Formula, Symmetry, Theory, Average of the 8 shortest interatomic distances from the Ca site [angstrom]
AlLaCaS4, P21/m, r²SCAN, 3.093